| crystal | symmetry | case | theory | result |
|---|---|---|---|---|
| Ni7Sc3B2(10-10) surface | P63/mmc | nonmagnetic calculation | r2SCAN | surface energy per unit area 2.14 J/m² |
| Sr3Ge2 | P4/mbm | - | r2SCAN | V/N 32.3 A^3/atom |